DFT results

We ran EAM (force field) on hexagonal NiMg₂ in #180 (-3% [0001] uniaxial strain) (remark: doubtful: it relaxed to a cell whose proportions differ from the given one's by over 8%) and found that its strain energy Es is 2.997 meV atom⁻¹ and its uniaxial normal stress (compression negative) is -1.675 GPa.
When monoclinic ordered GaP₀.₂₅As₀.₇₅ in #7 (under biaxial strain of +1% in the (010) plane) is calculated with PW91, the strain energy Es is 2.014 meV atom⁻¹ and the mean in-plane stress (negative in compression) is 1.424 GPa.
When monoclinic tungsten titanium vanadium oxide WTi₂VO₈ in #12 (under biaxial strain of +0.5% in the (010) plane) is calculated with PET-OMat-S (machine-learned potential), the strain energy Es is 0.542 meV atom⁻¹ and the mean in-plane stress (negative in compression) is 1.463 GPa.
We ran GGA-PBE on MgZn2O3 in Cmc21 (-1.5% biaxial strain in the (001) plane) and found that its strain energy Es is 3.791 meV atom⁻¹ and its mean in-plane stress (negative in compression) is -3.188 GPa.